{"formula": "hydroxylated α-cristobalite SiO2(101) (single silanols, 4.9 OH/nm²)", "case": "band of the O-H stretch of hydrogen-bonded OH bonded to Hf and Si (one mode per cell) at the reacting site before the step O-HfI3* + NH3 → O-HfI2(NH2)* + HI (earlier: HfI4 binds at O-H and loses I as HI), computational cell 1.6 nm² in area", "xc": "PBEsol", "remark": "not checked against measurements; rough, from few k-points", "infrared intensity (per cell, summed over both in-plane directions) [km/mol]": 1000}